Task: estimate the r2SCAN+rVV10 result for PbSb2O6-type SrSb2O6 (P-31m).
Answer: total magnetic moment per atom 0.00 μB per atom

Q: What does r2SCAN+rVV10 give for Tl2PdSe2 (Cmmm)?
A: The total magnetic moment per atom is 0.00 μB per atom.

Q: What does PBE give for orthorhombic CsNi2Cu2Se2 (cesium nickel copper selenide) (#65)?
A: The total magnetic moment per atom is 0.00 μB per atom.

Q: What does PBEsol give for monoclinic BiYO2Br2 (#11)?
A: The total magnetic moment per atom is 0.00 μB per atom.

Q: What does r2SCAN give for RhIrO3 (P21/c)?
A: The total magnetic moment per atom is 0.00 μB per atom.

Task: estimate the r2SCAN result for La3CuTiS7 (P63).
Answer: total magnetic moment per atom 0.00 μB per atom

Q: What does r2SCAN give for hcp rhenium (#194)?
A: The total magnetic moment per atom is 0.00 μB per atom.

Task: estimate the r2SCAN result for SrLaH5 (C2/m).
Answer: total magnetic moment per atom 0.00 μB per atom

Q: What does r2SCAN give for orthorhombic CsCu5Se3 (cesium copper selenide) (#51)?
A: The total magnetic moment per atom is 0.00 μB per atom.

Q: What does r2SCAN+rVV10 give for ZnSO4·H2O (C2/c)?
A: The total magnetic moment per atom is 0.00 μB per atom.

Q: What does r2SCAN give for orthorhombic ScNiSi3 (scandium nickel silicide) (#65)?
A: The total magnetic moment per atom is 0.00 μB per atom.

Q: What does r2SCAN+rVV10 give for Li2BaGeS4 (I-42m)?
A: The total magnetic moment per atom is 0.00 μB per atom.

Task: estimate the r2SCAN result for UPt2 (I4/mmm).
Answer: total magnetic moment per atom 0.00 μB per atom

Q: What does r2SCAN give for δ′-dititanium nitride?
A: The total magnetic moment per atom is 0.00 μB per atom.

Task: estimate the r2SCAN+rVV10 result for orthorhombic GeRuSe (#61).
Answer: total magnetic moment per atom 0.00 μB per atom

Task: estimate the r2SCAN+rVV10 result for orthorhombic KLuSnO4 (potassium lutetium tin oxide) (#62).
Answer: total magnetic moment per atom 0.00 μB per atom